Simulation summary

wurtzite BeO [P63mc], -1% biaxial strain in the (10-10) plane | HSE | calculated direct gap Eg,dir 9.734 eV [measured: unstrained BeO (P63mc): band gap 10.6 eV]
triclinic SiAsS [#2], -1.2% [100] uniaxial strain | HSE06+D3 | average volume per atom 23.7 Å³ per atom
monoclinic Mg2CdI6 [#12] | rVV10 | Hill-averaged shear modulus GH 9.79 GPa | Hill-averaged Young's modulus 25.22 GPa | isotropic Poisson ratio (VRH) 0.288
trigonal MgCd4Hg3Te8 [#156] | GGA-PBEsol | minimum optical phonon frequency ω_min at the Γ point (imaginary modes negative) 12.40 1/cm | mean phonon thermal conductivity κph at a temperature of 300 K 1.625 W/m·K | phonon thermal conductivity κph in the plane normal to c at 300 K 1.765 W/m·K | c-axis lattice thermal conductivity at 300 K 1.343 W/m·K | isotropic average of the lattice thermal conductivity tensor at 300 K in the absence of isotopic disorder 1.636 W/m·K
triclinic Nb2MoO8 [#1] | r²SCAN | static relative permittivity 22.6
orthorhombic Be2CdS2Se [#36] | r²SCAN | calculated Eg 3.06 eV
tetragonal HgZn4S5 [#82] | HSE | calculated Eg 2.58 eV
orthorhombic VMoIrCu [#47] | MS-PBEl | DOS near EF (about ±0.2 eV) 0.602 states/eV per atom | avg. Fermi velocity vF 4.570 10⁵ m/s
tetragonal LiCa2AsO [#123], constrained to the LiCa2PO lattice | r²SCAN50 | calculated Eg 3.21 eV
Sc2Ni2Si [Immm] | r²SCAN | lattice constant a 3.909 Å | b-axis length 4.971 Å | unit-cell parameter c 7.856 Å | density 5.120 g/cm3 | mean NN distance 2.483 Å
tetragonal Ag2CdPbS4 [#121] | PET-MAD-S 1.6+D3(BJ) (machine-learned potential) (remark: without LO-TO splitting) | highest Γ-point phonon frequency 289 1/cm
monoclinic SiO2 [#5] | HSE | lattice constant a 5.105 Å | b-axis length 8.737 Å | unit-cell parameter c 8.367 Å | density 2.139 g/cm3 | mean NN distance 1.608 Å | angle β between the conventional lattice vectors a and c 91.52 degrees [measured: SiO2 (amorphous, fused quartz): density 2200 kg/m³, or 2.2 g/cm³ (298 K)]
orthorhombic NiZnAl [#47] | GGA-PBEsol | bulk elastic modulus 119 GPa
orthorhombic NbPt [#38], +0.5% [001] uniaxial strain | r²SCAN (remark: without LO-TO splitting) | highest Γ-point phonon frequency 210 1/cm
MgCu2GeO4 [I-4] | RPA@r²SCAN | formation energy from the elements -1.57 eV/atom
orthorhombic HfNbV2C4 [#25] | SOGGA11 | DOS near EF (about ±0.2 eV) 0.446 states/eV per atom
CsK3Cl4 [Cmmm] | HLE17 (remark: doubtful) | direction-averaged hole mass mh (harmonic mean) 2.674 m0
CaPdSn [P4/nmm], on the lattice of CaNiSn | GGA-PBEsol | minimum optical phonon frequency ω_min at the Γ point (imaginary modes negative) 64.62 1/cm
Cd3Se2Te [P3m1], +3% biaxial strain in the (0001) plane | bond-order (force field) | minimum optical phonon frequency ω_min at the Γ point (imaginary modes negative) 27.16 1/cm
tetragonal MoIrPt [#107] | GGA-PBEsol | ρ(300 K) 12.6 micro-ohm cm
tetragonal SrRh2B2N [#139], pressurized to 2.5 GPa | LDA | DOS near EF (about ±0.2 eV) 0.257 states/eV per atom
tetragonal AlB2As3 [#119], pressurized to 5 GPa | MVS | calculated direct gap Eg,dir 1.190 eV
Cd4Hg2S3TeSe2 [Cm] | HISS | calculated direct gap Eg,dir 1.064 eV
CsY2TlS4 [P-6m2] | GGA-PBEsol | Debye characteristic temperature from elastic data 257.0 K